## Au1 Ta1 Te4 Tl2 (space group I-42m)
r2SCAN+rVV10 results
density: 8.67 g/cm³
energy above competing phases: 39 meV/atom
cohesive energy: 3.63 eV/atom

## La2 O5 Te1 (space group Cc)
DFT-PBE results
density: 5.98 g/cm³
energy above competing phases: 31 meV/atom
cohesive energy: 5.88 eV/atom

## B4 Ru2 Tc2 Th1 (space group P-4)
DFT-r2SCAN results
density: 9.74 g/cm³
energy above competing phases: 38 meV/atom
cohesive energy: 6.71 eV/atom
states at Fermi level: 0.67 per eV per atom

## α-Zr$_{2}$N$_{2}$S
r2SCAN+rVV10 results
density: 5.56 g/cm³
energy above competing phases: 11 meV/atom
cohesive energy: 6.95 eV/atom

## B4 Be1 Np1 (space group Pbam)
DFT-r2SCAN results
density: 8.42 g/cm³
energy above competing phases: 111 meV/atom
cohesive energy: 5.87 eV/atom
states at Fermi level: 0.34 per eV per atom

## Ca2HgTeO6 (space group P21/c)
DFT-r2SCAN results
density: 6.33 g/cm³
energy above competing phases: 28 meV/atom
cohesive energy: 4.35 eV/atom

## F4 Sb1 Tl1 (space group P2$_{1}$/c)
DFT-r2SCAN results
density: 6.26 g/cm³
energy above competing phases: 0 meV/atom
cohesive energy: 3.69 eV/atom

## Tl3MnFeS4 (space group Cmm2)
DFT-r2SCAN results
density: 6.03 g/cm³
energy above competing phases: 54 meV/atom
cohesive energy: 3.48 eV/atom

## LiBaMnO3 (space group Immm)
r2SCAN+U results
density: 4.56 g/cm³

## FeAu(CN)3 (space group Aem2)
DFT-r2SCAN results
density: 3.74 g/cm³

## BaFeON (space group Cmcm)
r2SCAN+rVV10 results
density: 6.04 g/cm³
cohesive energy: 5.17 eV/atom

## Bi2 Br1 O4 Tl1 (space group P4/nbm)
r2SCAN+rVV10 results
density: 9.23 g/cm³
energy above competing phases: -12 meV/atom
cohesive energy: 3.74 eV/atom

## Ir3 La7 (space group P6$_{3}$mc)
DFT-r2SCAN results
density: 8.70 g/cm³
energy above competing phases: -5 meV/atom
cohesive energy: 5.52 eV/atom
states at Fermi level: 1.05 per eV per atom

## As1 Ca1 Na1 (space group Pnma)
r2SCAN+rVV10 results
density: 3.17 g/cm³
energy above competing phases: -46 meV/atom
cohesive energy: 3.17 eV/atom

## tungsten(V) oxytrichloride (space group C2)
r2SCAN+U+rVV10 results
density: 4.01 g/cm³
energy above competing phases: 40 meV/atom

## Rb2MgHfO4 (space group P2/c)
DFT-r2SCAN results
density: 6.24 g/cm³
cohesive energy: 5.28 eV/atom

## MgHg2 (space group I4/mmm)
DFT-r2SCAN results
density: 10.84 g/cm³
energy above competing phases: 19 meV/atom
cohesive energy: 1.01 eV/atom
states at Fermi level: 0.25 per eV per atom

## Al2 O7 Rb2 Sb2 (space group P-3m1)
DFT-r2SCAN results
density: 4.10 g/cm³
energy above competing phases: -52 meV/atom
cohesive energy: 4.92 eV/atom

## La2 Li1 Pt3 (space group R-3m)
DFT-PBE results
density: 12.14 g/cm³
energy above competing phases: 65 meV/atom
cohesive energy: 5.37 eV/atom
states at Fermi level: 0.66 per eV per atom

## iron(III) oxyfluoride (space group P31m)
r2SCAN+U results
density: 4.63 g/cm³
energy above competing phases: 50 meV/atom
measured: FeOF (rutile, P42/mnm): density 4.58 g/cm³ (X-ray density, X-ray cell)

## Ba1 Co2 Ga4 (space group P4/mmm), no spin
DFT-r2SCAN results
density: 6.62 g/cm³
cohesive energy: 3.38 eV/atom
states at Fermi level: 0.537 per eV per atom

## manganous oxide (space group P6$_{3}$mc)
r2SCAN+U results
density: 4.41 g/cm³
energy above competing phases: 25 meV/atom
measured: MnO (Fm-3m): density 5.39 g/cm³ (single crystal, 298 K)

## K2MnCl4 (space group Fd-3m)
r2SCAN+U+rVV10 results
density: 2.18 g/cm³
energy above competing phases: 78 meV/atom

## F4 Fe2 Ni1 O2 (space group C2/m)
r2SCAN+rVV10 results
density: 4.78 g/cm³
energy above competing phases: 102 meV/atom
cohesive energy: 4.75 eV/atom